{"formula": "trigonal Ga2In2STe3", "sg": "P3m1", "case": "+1.5% biaxial strain parallel to (0001)", "xc": "rVV10", "remark": "without LO-TO splitting", "highest phonon wavenumber at q = 0 (without LO–TO splitting) [cm-1]": 258}
{"formula": "La2ScInO6", "sg": "R-3", "xc": "DFT-r2SCAN", "remark": "doubtful", "hole conductivity effective mass (directional harmonic mean) [m_0]": 1.322}
{"formula": "TiBr2", "sg": "R3m", "case": "on the lattice of TiCl2", "xc": "optB88-vdW", "remark": "without LO-TO splitting", "highest phonon wavenumber at q = 0 (without LO–TO splitting) [cm-1]": 355}
{"formula": "RuPdGe2", "sg": "P4/mmm", "xc": "DFT (LDA)", "DOS within ~0.2 eV of EF [states/eV per atom]": 0.495, "mean Fermi velocity ⟨vF⟩ [10⁵ m/s]": 5.063}
{"formula": "LaAlTa2O8", "sg": "Cmmm", "xc": "DFT-r2SCAN", "calculated minimum vertical band gap [eV]": 3.118}
{"formula": "wurtzite-stannite CdCu2S4Si", "case": "at 2.5 GPa", "xc": "DFT-HSE06", "calculated bandgap [eV]": 2.5, "expt.": "CdCu2S4Si (wurtz-stannite, Pmn21) at ambient pressure: band gap 2.45 eV (300 K, indirect)"}
{"formula": "CsTlIn2I4", "sg": "P2/m", "xc": "DFT-r2SCAN", "lattice constant a [Å]": 8.830, "b-axis length [Å]": 5.089, "c-axis lattice parameter [Å]": 8.846, "mass per unit volume [g/cc]": 4.757, "mean nearest-neighbour distance [Å]": 3.540, "conventional unit cell angle β [°]": 109.3}
{"formula": "tetragonal Ca2O7SrTi2", "sg": "I4/mmm", "case": "lattice parameters set to Ca2SrHf2O7 values", "xc": "DFT-HSE06", "calculated minimum vertical band gap [eV]": 3.462}
{"formula": "Sn2SeS3", "sg": "R-3m", "xc": "rev-vdW-DF2", "mean atomic volume [Å³/atom]": 24}
{"formula": "Mg2CdZnTe3Se", "sg": "Pmm2", "xc": "DFT (LDA)", "mean atomic volume [Å³/atom]": 30}
{"formula": "rhombohedral Hf2MnTi3", "sg": "R-3m", "xc": "DFT-PBEsol", "remark": "without LO-TO splitting", "highest phonon wavenumber at q = 0 (without LO–TO splitting) [cm-1]": 288}
{"formula": "orthorhombic AlAuO2", "sg": "Pna21", "xc": "DFT-PBEsol", "S-wave velocity of the polycrystalline material [km/s]": 1.855, "Debye temperature from elastic wave velocities [K]": 260.3}